Computed values

* H:Si(001)-2×1, band of the Si-H stretch of SiH2 bonded to two Si (the lower in wavenumber of 2 such; one mode per cell) at the reacting site before the step H* + H* → H2(g) (with one atom from each of two neighbouring top atoms that aren't dimerised (SiH-H and GeH-H); each site atom also has an outer H), 2.4 nm² surface cell: PBEsol ω_harm 2082 1/cm
* hydroxylated monoclinic HfO2(-111) with terminal and bridging OH densities of 2.3 and 2.3 nm⁻² respectively, band of the Hf-O stretch of OH bonded to Hf (mixed with the torsion of OH bonded to Hf; one mode per cell) at the reacting site before the step O-H* + SiMe3(NMe2) → O-SiMe3* + HNMe2, 1.3 nm² surface cell: PBEsol (remark: such values missed their lab check in r2SCAN+rVV10) ω_harm 508 1/cm